{"formula": "Au₄Tl₂KRbTe₄", "sg": "C2/m", "xc": "r²SCAN", "average distance from K to its 12 nearest neighbors [Å]": 3.735, "average distance from Rb to its 12 nearest neighbors [Å]": 3.745}
{"formula": "RbKAsOF₅", "sg": "Imm2", "xc": "r²SCAN", "average distance from K to its 12 nearest neighbors [Å]": 2.997}